Simulation summary

Cm4Rh3Cu (space group Pmm2) | r2SCAN meta-GGA | mean Bader volume per curium atom 21.3 Å³ | mean Bader atomic volume of rhodium 23.3 Å³ | mean Bader atomic volume of copper 19.2 Å³
Zr2FeAl3 (space group No. 166) | r2SCAN meta-GGA | NN Fe–Al separation 2.60 angstrom | NN Zr–Al separation 3.03 angstrom
Pb3Te2S (space group Immm) | r²SCAN+rVV10 | valence-band separation E_v1 − E_v2 0.35 eV
MgNi3Sn2 (space group No. 191), 119Sn Mössbauer effect | r2SCAN meta-GGA | isomer shift at Sn nuclei (CaSnO3 or SnO2 standard) 1.59 mm/s | quadrupole splitting (QS) at the Sn site 1.81 mm/s | EFG V_zz (Sn) -21.9 ×10²¹ V/m² | EFG asymmetry (Sn) 0.00